First-principles data

We ran r2SCAN on Hf3CO4 [R-3m] and found that its electronic contribution to the dielectric constant from r2SCAN is 7.33.
When a (103)-oriented tetragonal Cu2NdSi2 surface [I4/mmm, No. 139] is calculated with r2SCAN, the specific surface energy is 1.35 J/m^2.
We ran r2SCAN on a (001)-oriented tetragonal PtBa3O4 surface [I4/mmm, No. 139] (remark: may be polar) and found that its specific surface energy is 1.08 J/m^2.
When tetragonal HfMnLi2O4 [I-4m2, No. 119] is calculated with r²SCAN+U, the cell volume per atom is 10.4 Å^3/atom.